When InS (indium monosulfide) (Fm-3m) (in the unit cell of InSe) is calculated with LDA, the density of states within about 0.2 eV of the Fermi level is 0.541 states/eV per atom.
We ran LAK on Na<sub>2</sub>MgSe<sub>2</sub> (Ibam) (+1.2% [001] uniaxial strain) (remark: doubtful) and found that its hole mass (harmonic mean over directions) is 0.723 m_e.